First-principles data

ordered Mg0.4Cd0.6Te0.2S0.8 (I-4m2, #119) | a fit to the RPA's screening (on r2SCAN's bands) | range-separation parameter: 1.19 Å⁻¹